First-principles data

Q: What does r2SCAN give for an In atom (bonded to 5 O at 2.07 to 2.21 Å) in a-InGaZnO4 at a low density of 5.24 g/cm³ (undefected host, quenched structure no. 1) (remark: such values missed their lab check, which had only other elements; a learned potential made the glass)?
A: The nuclear quadrupole interaction constant C_Q(¹¹⁵In) is 278 MHz and the asymmetry parameter η of the electric field gradient tensor is 0.82.